Simulation summary

* W3MoS6Se2 (P3m1): PBE0 calculated smallest direct gap 2.380 eV
* Zr3Si3N8 (P-6): HSE06@PBE calculated smallest direct gap 3.311 eV
* YAlSc8Ga2N12 (C2/m): r2SCAN electron effective mass 0.28 electron masses
* GaAl2P3 (P3m1), -2.4% biaxial strain in the (0001) plane: LDA hole mass (harmonic mean over directions) 0.295 m_e, energy relative to the unstrained cell 14.71 meV/atom, mean in-plane stress, positive in tension -5.078 GPa
* Ba2BiTaO6 (Pmm2), under biaxial strain of +3% in the (100) plane: PBE volume 19.2 Å³ per atom
* ZnRuPBi (R3m): r2SCAN (remark: doubtful: it includes the strain energy of another functional's geometry) formation energy 0.09 eV per atom
* PtIrSi2 (Pmn21), under biaxial strain of +2% in the (001) plane: PBE density of states within about 0.2 eV of the Fermi level 0.150 states/eV per atom, energy relative to the unstrained cell 12.15 meV/atom, mean in-plane stress, positive in tension 6.262 GPa
* TiN (titanium nitride) (Fm-3m), fixed InN cell: r2SCAN mean distance to the nearest neighbour 2.331 Å, mean distance from the Ti site to its 6 nearest neighbours 2.331 Å